DFT results

1. Si0.5Ge0.5(100)-(2×1), with one H on each dimer atom versus amorphous SiO2 with 4.1 OH per nm², initial uptake of HfCl4 with no inhibitor, gas-phase precursor at a pressure of 10 Pa: transition-state theory on rev-vdW-DF2//r2SCAN+rVV10 (no better than guessing on published processes) (remark: this method missed its lab check on sticking probabilities; first steps on ideal surfaces, not a film's selectivity; one patch of a glass that a learned potential made; the limits are for a further step that takes 1 s or no time; the slab has a lower form; this approach missed its lab check on selectivity) lower-bound Δlog₁₀(uptake rate) at 150 °C (H-terminated SiGe minus SiO2) -15.1, lower-bound Δlog₁₀(uptake rate) at 250 °C (H-terminated SiGe minus SiO2) -12.5, lower-bound Δlog₁₀(uptake rate) at 350 °C (H-terminated SiGe minus SiO2) -10.3, upper limit of log10 S at 150 °C (S = uptake rate on H-terminated SiGe divided by that on SiO2) -12.7, upper limit of log10 S at 250 °C (S = uptake rate on H-terminated SiGe divided by that on SiO2) -10.7, upper limit of log10 S at 350 °C (S = uptake rate on H-terminated SiGe divided by that on SiO2) -8.9